Computed values

formula & system & theory & remark & result \\
\hline
aqueous cleavage of the Zr-O bond of Zr(OH)3-OSi(OH)3 (a cluster model of a silicate of Zr) by water & 3 extra explicit H2O, pure water, hydrolysis reaction & r²SCAN-D4/SMD//B3LYP-D4 & this method missed its lab check; the change with temperature is unreliable; the metal has fewer neighbors than in many solids, so may react far more easily than its film; the metal may hold too few waters; ωB97M-V's barriers on metals are below measured ones; forms with a further bridge, which can be much lower, were left out & log₁₀(k_TST/s⁻¹) per bond (pure H₂O, 80 °C) 5.8; log₁₀(k_TST/s⁻¹) per bond (pure H₂O, 160 °C) 6.9 \\
Si–Ge bond-breaking step in the wet etching of SiGe (modeled by the Si(GeH3)(OH)2-GeH3 cluster) by aqueous HF with HCl & extra explicit H2O: 3, etchant: 1 mol/L, preassociated, mechanism: associative & LC-ωPBE-D3(BJ)/SMD//B3LYP-D4 & this method missed its lab check; the change with temperature is unreliable; ωB97M-V's barriers for Ge and SiGe are far above those from measured etch rates & lg(k/s⁻¹) per bond from Eyring theory at 80 °C and c(preassociated etchant) = 1 mol/L -2.6 \\